Calculated properties

Within optB88-vdW//r2SCAN+rVV10, tetrakis(dimethylamido)hafnium adsorbed on a full inhibitor layer of phenylphosphonic acid (bound by PhPO3H2 + OH* → PC6H5O3* + H* + H2O; 3.3 per nm²), less one molecule per cell, on amorphous HfO2 with 6.7 OH per nm² (1.19 nm² cell) (remark: not checked against measurements; one patch of a glass that a learned potential made) is found to have a molecular adsorption energy (negative if bound) of -1.31 eV.